First-principles data

According to DFT-PBEsol, Ir$_{3}$Ag (#65) has a volume of 15 Å³ per atom.

At the AM05 level, WN$_{2}$ (#194) shows a shear modulus (Hill average) of 238.5 GPa, a Young's modulus (Hill average) of 591.4 GPa, an elastic constant C11 of 610.3 GPa, an elastic constant C12 of 196.8 GPa and an elastic constant C13 of 219.6 GPa.